Crystal	Symmetry	Functional	Remark	Result	expt.
Mg<sub>2</sub>CdZn<sub>3</sub>Se<sub>6</sub>	P3m1	DFT (PBEsol)	-	mass density 4.674 g/cc; ⟨d<sub>NN</sub>⟩ 2.488 Å; cell parameter a 4.099 Å; c-axis lattice parameter 20.29 Å; ⟨d<sub>NN</sub>⟩ (Se site, 4-fold coordination) 2.520 Å	-
ScSn<sub>2</sub>VO<sub>6</sub>	P4/mmm	DFT (PBE)	-	mass density 5.649 g/cc; ⟨d<sub>NN</sub>⟩ 2.088 Å; cell parameter a 4.006 Å; c-axis lattice parameter 7.863 Å; ⟨d<sub>NN</sub>⟩ (Sn site, 12-fold coordination) 2.820 Å	-
InAlGaP<sub>3</sub>	Cm	DFT (PBE)	-	mass density 3.728 g/cc; ⟨d<sub>NN</sub>⟩ 2.411 Å; cell parameter a 14.80 Å; unit-cell edge length b 3.987 Å; c-axis lattice parameter 9.552 Å; conventional-cell β 105.8 deg	-
PtSnReS<sub>6</sub>	P3m1	rev-vdW-DF2	-	mass density 6.466 g/cc; ⟨d<sub>NN</sub>⟩ 2.462 Å; cell parameter a 3.545 Å; c-axis lattice parameter 16.34 Å; ⟨d<sub>NN</sub>⟩ (Re site, 6-fold coordination) 2.434 Å	-
MoMnNi<sub>2</sub>	Pmmm	DFT (PBEsol)	not the ground state	mass density 9.410 g/cc; ⟨d<sub>NN</sub>⟩ 2.462 Å; cell parameter a 2.562 Å; unit-cell edge length b 3.701 Å; c-axis lattice parameter 4.993 Å; ⟨d<sub>NN</sub>⟩ (Mn site, 12-fold coordination) 2.548 Å	-
rocksalt ScS	Fm-3m	DFT (PBE)	-	mass density 3.595 g/cc; ⟨d<sub>NN</sub>⟩ 2.610 Å; cell parameter a 5.221 Å; ⟨d<sub>NN</sub>⟩ (Sc site, 6-fold coordination) 2.610 Å	density 3.66 g/cm³ (x-ray), a = 5.19 Å (NaCl type, 298 K)
Al4Sb3As	P-43m	DFT (PBE)	-	mass density 3.994 g/cc; ⟨d<sub>NN</sub>⟩ 2.594 Å; cell parameter a 6.108 Å; ⟨d<sub>NN</sub>⟩ (Al site, 4-fold coordination) 2.646 Å	-
BaSr2Hf3O9	P-3m1	DFT (PBE)	-	mass density 7.576 g/cc; ⟨d<sub>NN</sub>⟩ 2.247 Å; cell parameter a 5.897 Å; c-axis lattice parameter 7.219 Å; ⟨d<sub>NN</sub>⟩ (Hf site, 6-fold coordination) 2.085 Å	-
Ga<sub>8</sub>Sb<sub>7</sub>As	F-43m	DFT (PBE)	-	mass density 5.284 g/cc; ⟨d<sub>NN</sub>⟩ 2.635 Å; cell parameter a 12.31 Å; ⟨d<sub>NN</sub>⟩ (Sb site, 4-fold coordination) 2.680 Å	-
CsCl	P6<sub>3</sub>/mmc	DFT (PBEsol)	-	mass density 2.783 g/cc; ⟨d<sub>NN</sub>⟩ 3.364 Å; cell parameter a 5.826 Å; c-axis lattice parameter 6.835 Å; minimum distance from Cs to any other atom 3.364 Å	CsCl (CsCl structure, Pm-3m): density 3.988 g/cm³ (298 K, X-ray density, X-ray diffraction)
hcp Y	-	DFT (PBEsol)	-	mass density 4.721 g/cc; ⟨d<sub>NN</sub>⟩ 3.482 Å; cell parameter a 3.593 Å; c-axis lattice parameter 5.593 Å; ⟨d<sub>NN</sub>⟩ (Y site, 12-fold coordination) 3.538 Å	density 4.47 g/cm³ (hcp, 293 K), a = 3.64, c = 5.744 Å (hcp)
CdZnSeTe	Ima2	DFT (PBE)	-	mass density 5.389 g/cc; ⟨d<sub>NN</sub>⟩ 2.609 Å; cell parameter a 8.715 Å; unit-cell edge length b 8.709 Å; c-axis lattice parameter 12.48 Å	-